{"formula": "fully H-covered Ge(111) surface (one terminal H per first-layer Ge)", "case": "band of the bend of GeH bonded to three Ge (2 modes per cell) at the reacting site before the step Ge-H* + HfCl4 → Ge-HfCl3* + HCl, cell area 1.2 nm²", "xc": "rev-vdW-DF2", "remark": "not checked against measurements", "infrared intensity I_⊥ (per cell, field perpendicular to the surface plane) [km/mol]": 0.0}
{"formula": "CH3CH(CH2)NCH adsorbed on Al/Co-terminated CoAl(110)", "xc": "rev-vdW-DF2", "q_ads (Bader) [e]": -1.53, "adsorbate-induced work function change, one adsorbate per 0.91 nm² [eV]": -0.84, "highest harmonic vibrational frequency of the adsorbate [1/cm]": 3019}
{"formula": "HCl on amorphous HfO2 with 6.7 OH/nm²", "case": "intact molecule, surface coverage 0.84 nm^-2", "xc": "r²SCAN+rVV10", "remark": "one small patch, and a learned potential made the glass; at best metastable, as a reacted form is lower in r2SCAN+rVV10", "d_min(H···O) for Cl-H···O hydrogen bonds donated by the adsorbate [Å]": 1.42, "largest Δr(Cl–H) upon adsorption [Å]": 0.131}
{"formula": "Si(100)-(2×1) surface with every surface dimer terminated by one H per atom", "case": "etch step H2O2(g) → H2O (near the surface, with no covalent bond to it) + O (on its neighbour Si and a further Si), with the surface's Si-Si parted (the first reaction of H2O2 near the Si-Si back bond of (*Ge)(*Si)(*SiH)SiH; Ge in place of one of the site's Si neighbours), 1.18 nm² surface cell", "xc": "rev-vdW-DF2//r²SCAN+rVV10", "remark": "r2SCAN+rVV10 missed its lab check on barriers; another bond may react more easily", "intrinsic activation energy (relative to the adsorbed reactant) [eV]": 0.59, "transition-state energy vs. reactants at infinite separation [eV]": 0.33, "reverse reaction barrier [eV]": 4.97, "E_a,overall (largest rise from any state to a later one) [eV]": 0.59}
{"formula": "polar orthorhombic (Pca21) ZrO2 with Gd on 12.5% of the cation sites and Nb on 12.5% of the cation sites", "case": "σ = 0, one Zr24Gd4Nb4O64 SQS supercell, coherent polarization reversal with polar/spacer layer exchange", "xc": "DFT (LDA)", "remark": "the same calculation in r2SCAN+rVV10 missed its lab check; real films switch at far lower fields", "intrinsic E_c from the steepest slope of the path (forward) [MV/cm]": 8.7, "backward intrinsic coercive field (maximum-slope estimate from the switching path) [MV/cm]": 8.8}
{"formula": "Ir(111), with a quarter layer of O in fcc hollows (2×2)", "case": "surface Ir atom (bonded to 9 Ir, and to N of the adsorbate; 1.0 Å below the adsorbate-free surface's top heavy atom; one of 2 alike) beside intact adsorbed Ti(NMe2)4, coverage 0.98 per nm²", "xc": "r²SCAN on r²SCAN+rVV10 geometries", "remark": "partly dissociated, with a bond stretched by over 18%", "Q_Bader of Ir (ground state) [e]": 0.16, "final-state Bader charge of Ir, including the core-hole charge [e]": -0.01}
{"formula": "gaseous Zn(iBu)", "case": "name: isobutylzinc", "xc": "ωB97X-D3(BJ)", "vibrational zero-point energy [eV]": 3.287}
{"formula": "gas-phase dissociative electron attachment e⁻ + C3H8 → nPr + H⁻", "case": "parent molecule: propane", "xc": "B2GP-PLYP-D3(BJ)//ωB97X-D3(BJ)", "remark": "not checked against measurements", "0 K thermochemical threshold energy [eV]": 3.69}
{"formula": "low-density a-InGaZnO4 (ρ = 5.24 g/cm³)", "case": "O atom (bonded to 1 In and 2 Ga; 3.47 Å from the defect) at an O vacancy holding one H (charge -1; as H on metal; the missing O was bonded to 2 In and 1 Zn; nearest metals In at 1.6 Å, In at 1.8 Å, Zn at 2.2 Å, Zn at 2.6 Å and In at 3.4 Å)", "xc": "DFT-r2SCAN", "remark": "not checked against measurements; a learned potential made the glass; metals trap two of the electrons, and in HSE06 such forms are almost never as stable as charge +1; without the cell's charged background, about 0.2 eV higher per unit of positive charge; with the core hole its sign may differ", "ΔE_B(O 1s, initial state) with respect to the pristine-film O average [eV]": 0.12, "O 1s BE shift (initial state only, same atom, defective minus pristine) [eV]": 0.06}
{"formula": "a-In–Ga–Zn–O with cation ratio In:Ga:Zn = 3:1:1", "case": "In atom (bonded to 5 O at 2.07 to 2.22 Å) (the higher in coupling of 2 such), defect-free, melt-quenched sample 2", "xc": "DFT-r2SCAN", "remark": "such values missed their lab check, which had only other elements; a learned potential made the glass", "¹¹⁵In quadrupolar coupling constant C_Q [MHz]": 199, "η (EFG)": 0.59}
{"formula": "neutral Br atom interacting with a second neutral Br atom in vacuum", "case": "lowest state found, head-on (180° c.m. scattering), c.m. energies", "xc": "scalar-relativistic r²SCAN", "remark": "not checked against measurements", "turning-point distance for a collision energy of 1000 eV [Å]": 0.616, "turning-point distance for a collision energy of 3000 eV [Å]": 0.431}
{"formula": "aqueous [Pb(C3H4N2)(OH)(H2O)2]⁺ ion", "case": "seesaw, singlet, ligand bound by 1 ring N, protonated at ring N; ligand, in any protonation state: imidazole", "xc": "B3LYP-D4/C-PCM with 12 explicit outer waters", "average distance between Pb and the coordinating ring N of the ligand [Å]": 2.452, "mean Pb–O(hydroxo) distance [Å]": 2.269, "average Pb–OH₂ bond length [Å]": 2.609, "number of H-bonds donated to outer-shell waters": 6, "hydrogen-bond number N_HB (donor: outer waters, acceptor: solute)": 3}
{"formula": "C2H2 adspecies on the Si termination of TaSi2(10-12)", "xc": "RPBE//rev-vdW-DF2", "remark": "the same calculation in rev-vdW-DF2 missed its lab check", "adsorption energy E_ads (negative = bound) [eV]": -1.98, "formation energy relative to CH4(g) and H2(g) [eV]": 2.56}
{"formula": "SiO2 (amorphous, ordinary density, from bond switching)", "case": "one CH4 molecule, one amorphous cell, at its Si10O10 ring bottleneck, nearest atom 2.54 Å from the center in the gas-free matrix, minimum penetrant–matrix distance H–O 2.16 Å", "xc": "r²SCAN+rVV10", "remark": "the glass is a bond-switching model", "distance covered in the barrier-crossing hop [Å]": 4.7, "maximum net host-atom displacement Δr_max for the jump [Å]": 0.3, "single-hop migration barrier from the shallower site (coarser settings) [eV]": 0.02, "activation energy for that single hop out of the deeper well (coarser computational settings) [eV]": 0.64}
{"formula": "amorphous SiBCN with 8% H (modelled as Si28B24N54C8H10)", "case": "reaction B-C + H2 → B-H + H-C of one molecule with one B-C bond, at one 1.42 Å bond picked for a low product, with the attacked B bonded to 1 N and 1 C, and the leaving C to 1 B and 2 Si at angles of 117° and 125° to the bond, at the transition state", "xc": "r²SCAN+rVV10", "remark": "the glass is a bond-switching model; other bonds change too; the attacked bond doesn't fully break", "ν_imag (rest of the glass frozen) [1/cm]": 1242, "distance between the attacked B and the leaving C [Å]": 1.49, "B–H distance (attacked atom to the molecule's attacking atom) [Å]": 1.35, "H(attacking)–H(transferred) distance [Å]": 1.06, "C(leaving)–H(transferred) distance [Å]": 1.57}
{"formula": "SiGe (F-43m) with Ga replacing 3.7% of the Si atoms (8.7×10²⁰ cm⁻³)", "case": "ordered alloy, periodic dopants in charge state q = 0, undoped lattice parameters from r2SCAN, w/o SOC", "xc": "TASK on r²SCAN geometries", "remark": "not checked against measurements", "hole Fermi energy measured down from the top of the valence band [eV]": 0.361, "depth of E_F below the CB edge [eV]": 1.381}
{"formula": "Ge–Si scission by 2 HF(aq) in the GeH2(SiH3)-SiH3 cluster representing SiGe", "case": "direct mechanism with no adduct intermediate, 3 additional explicit waters, preformed etchant complex at 1 mol/L", "xc": "ωB97M-V/SMD//B3LYP-D4", "remark": "this method missed its lab check", "G(reactant complex) − G(separated reactants) at 25 °C [kJ mol⁻¹]": 31.2, "Gibbs free energy of the transition state (Ge–F formation, Ge–Si cleavage, 4 H transfers) relative to the separated reactants at 25 °C [kJ mol⁻¹]": 178.8, "free energy of the product complex with respect to the isolated reactants at 25 °C [kJ mol⁻¹]": 19.7}
{"formula": "adjacent S vacancies on opposite sides of the layer in free-standing monolayer 1T-PtS2", "xc": "r²SCAN+rVV10 + SOC", "remark": "an unsure charge correction; such values missed their lab check", "(2+/+) thermodynamic transition level above the valence band edge [eV]": -0.71, "(2+/+) thermodynamic transition level below the conduction band edge [eV]": 2.72, "CTL (+2/+1) w.r.t. vacuum [eV]": -7.31}
{"formula": "wurtzite AlN containing 41.7 at.% chromium relative to total cations", "case": "0 GPa, Al28Cr20N48 quasirandom supercell, single configuration", "xc": "DFT-HSE06", "remark": "the same calculation in r2SCAN+rVV10 missed its lab check; an electronic state is unsure", "in-plane optical dielectric constant (perpendicular to c)": 10.34, "out-of-plane optical dielectric constant (parallel to c)": 6.69}
{"formula": "t-zirconium oxide", "case": "Si_{i}, growth conditions chosen to minimise the dopant's formation energy, Si chemical potential -0.1 eV referenced to the element", "xc": "r²SCAN with HSE06 band edges", "remark": "a lower state may be missing; an unsure finite-size correction; not checked against measurements", "defect formation energy ΔH_D,q (q = +4, E_F = E_V) [eV]": -12.35, "midgap formation energy [eV]": -0.93}
{"formula": "wurtzite-type CoO(0001) surface with a bridging OH coverage of 5.7 nm⁻² (model of the native oxide of Co)", "case": "tetrakis(dimethylamido)hafnium adsorbed on a full inhibitor layer of aniline (bound by aniline + OH* → C6H6N* + H2O; 3.6 per nm²), 10 Pa gas pressure, 1.40 nm² cell", "xc": "transition-state theory on optB88-vdW//r²SCAN+rVV10", "remark": "not checked against measurements; this method nearly closes the oxide's gap; with estimated vibrations", "log10 of the equilibrium fractional coverage of the molecular (non-dissociated) precursor state at 250 °C, ignoring its reactions": -6.2}
{"formula": "CHCCHC* dissociation to CCHCC* + H* at the (10-15) surface of ruthenium", "xc": "optB88-vdW//rev-vdW-DF2", "remark": "the same calculation in rev-vdW-DF2 missed its lab check", "reaction barrier measured from the adsorbed reactant [eV]": 0.81}
{"formula": "gas-phase reaction GeCl2(PH3) → GeCl2 + PH3", "xc": "a collision-limit estimate on ωB97M(2)//PBE0-D3(BJ)", "remark": "not checked against measurements; at the collision or kT/h limit", "log10(k∞,max/s⁻¹) at 300 °C": 13.1, "log10(k∞,max/s⁻¹) at 400 °C": 13.1}
{"formula": "amorphous oxide of In and Ga in the atomic ratio 1:5", "case": "Ga atom (with a share of the trapped electrons; neighbours O at 1.84, 1.89 and 2.03 Å; nearest metal Ga at 2.57 Å; 1.54 Å from the defect) at an O vacancy (charge 0; the missing O was bonded to 3 Ga; nearest metals Ga at 1.4 Å, Ga at 1.5 Å, Ga at 2.3 Å, Ga at 2.7 Å and Ga at 3.4 Å)", "xc": "DFT-r2SCAN", "remark": "not checked against measurements; a learned potential made the glass; includes a lasting rearrangement of the glass; with the core hole its sign may differ", "ΔE_B(Ga 1s, initial state) with respect to the pristine-film Ga average [eV]": 0.33, "Ga 1s BE shift (initial state only, same atom, defective minus pristine) [eV]": 0.23}
{"formula": "bare (101) surface of anatase TiO2", "case": "ordered monolayer of the phosphonic acid C12H11O3P (R-PO(OH)2 → RPO3H* + H*, R = biphenyl-4-yl, H* on a surface anion), grafting density 5.17 molecules/nm², 2 per simulation cell", "xc": "r²SCAN+rVV10 on rev-vdW-DF2 geometries", "remark": "not checked against measurements; not every molecule is bonded to the surface; protons moved, so the layer isn't quite the equation's product", "reaction energy per molecule relative to the uncoated surface and gas-phase molecules (negative = favorable) [eV]": -2.16}
{"formula": "hydrogen-passivated silicon (001) surface with 2×1 periodicity", "case": "reaction H* + H* → H2(g) (recombinative desorption) at neighbouring atoms of two dimers in one row (Si-H and C-H), 2.36 nm² surface cell", "xc": "rev-vdW-DF2//r²SCAN+rVV10", "remark": "r2SCAN+rVV10 missed its lab check on barriers", "activation energy barrier (E_a) [eV]": 2.90, "reverse activation barrier measured from the adsorbed final state [eV]": 0.38}
{"formula": "perovskite SrTiO3 with 1 Zn substituting for Ti and 1 O vacancy per 8 formula units", "case": "lowest-energy configuration found, zero stress, space group Pm, pseudocubic axes with a ≤ b ≤ c", "xc": "DFT (LDA)", "remark": "not checked against measurements; the cell is polar, so this may be a frozen ferroelectric's response; omits the quantum motion that keeps real SrTiO3 non-polar; includes local shifts around the defects", "ionic polarisation using formal charges [μC/cm2]": 4.6}
{"formula": "a 3-layer stack of MoSe2 in AbA BcB CaC stacking", "case": "sites lettered from the bottom, anions in capitals", "xc": "r²SCAN+rVV10", "remark": "not checked against measurements", "theoretical band gap [eV]": 1.20}
{"formula": "monoclinic Al7BN8", "sg": "#8", "case": "C_{i}, chemically ordered alloy", "xc": "DD-RSH-CAM", "shortest C–N bond length, q = +4 [Å]": 1.35, "shortest C–N bond length, q = +2 [Å]": 1.16, "shortest C–N bond length, q = 0 [Å]": 1.35, "shortest C–N bond length, q = -1 [Å]": 1.44, "shortest C–B bond length, q = -2 [Å]": 1.45}
{"formula": "the reaction MoOCl2* → MoCl2* + O* on Mo(111)", "xc": "harmonic transition-state theory on r²SCAN+rVV10//rev-vdW-DF2", "remark": "the same calculation in rev-vdW-DF2 missed its lab check on barriers", "log10 of the forward rate coefficient in s⁻¹ at 200 °C": 5.0, "log10 of the forward rate coefficient in s⁻¹ at 300 °C": 6.5, "log10 of the forward rate coefficient in s⁻¹ at 400 °C": 7.5, "log10(k_rev/s⁻¹) at 300 °C, per site at unit coverages": 6.5}
{"formula": "bond cleavage in isolated Pt(PF3)2⁻ giving Pt(PF3)⁻ + PF3", "xc": "ωB97M-V//ωB97X-D3(BJ)", "remark": "not checked against measurements", "dissociation energy at 0 K [eV]": 1.66}
{"formula": "short-circuited metal-ferroelectric-metal capacitor of P4mm PbTiO3(001) with RuO2-terminated SrRuO3(001) as the metal", "case": "PbO-terminated film of 17 cation planes under -2% biaxial strain, cubic perovskite SrRuO3 electrodes coherently strained to the film, sharp interfaces, monodomain", "xc": "LDA on r²SCAN+rVV10 geometries", "remark": "the same calculation in r2SCAN+rVV10 missed its lab check; sensitive to spin; carriers spilled into the film in r2SCAN+rVV10, so barriers and fields reflect a pinned band edge, not the interface; includes any change in the interface's bonding", "change in electron Schottky barrier height on polarization reversal (P away from minus toward the electrode) [eV]": 1.49}